Crystal	System	Method	Remark	Ti 2p core-level shift (CLS) referenced to the same atom in the defect-free cell [eV]	Initial-state contribution to the Ti 2p core-level shift relative to the same atom without the defect [eV]	Core-hole screening contribution to the Ti 2p shift with respect to the same atom in the absence of the defect [eV]
monoclinic HfO2(010) sandwiched between TiN(001) electrodes with an excess of 3.7 O atoms/nm²	Ti atom (bonded to 1 H at 1.97 Å and 5 N at 2.02 to 2.17 Å; bonded to the added H; 4.1 Å into the electrode from the electrode's outer plane) at interstitial H (2.7 Å into the electrode from the electrode's outer plane) in a stack	PBEsol ΔSCF on r2SCAN geometries	atoms' shifts narrowly missed their lab check; one small model of the interface	-0.18	-0.20	0.02